First-principles data

[r2SCAN on HSE06 geometries] 4H-SiC, Al_Si-O_C associate, 4H polytype, charge 0, spin 1/2, on the hexagonal site of C and the quasi-cubic site of Si, about C1 symmetry, nucleus: Si with 4 C at 1.87 to 1.89 Å, 2.9 Å from the atom with the most spin, the 2nd highest in isotropic coupling's size of 3 such: N↑ − N↓ in the atom's Voronoi cell = 0.026 electrons
[HSE06] monoclinic HfO2, F_O-Ti_Hf associate, charge 0, spin 1/2, on the O site with 3 Hf at a mean 2.08 Å, about C1 symmetry, nucleus: Hf with 7 O at 2.04 to 2.25 Å, 3.32 Å from the atom with the most spin: N↑ − N↓ in the atom's Voronoi cell = 0.001 electrons
[PBEsol on HSE06 geometries] HfZrO4 (space group Pc), La_Hf-Ta_Hf associate, polar orthorhombic phase, Hf and Zr in alternate (001) planes, charge +1, spin 1/2, about C1 symmetry, nucleus: Ta with 7 O at 1.87 to 2.27 Å, part of the defect, 3.75 Å from the atom with the most spin (remark: a lower, rearranged state exists): N↑ − N↓ in the atom's Voronoi cell = 0.000 electrons